First-principles data

crystal & space group & system & theory & work function [eV] \\
\hline
Ga5AlN3As3 & P31m & (10-10) surface, 16.0 Å film & GAM & 4.10 \\
ZrCuGeAs & P4/nmm & (100) surface, 5.5 Å film & PBEsol & 4.58 \\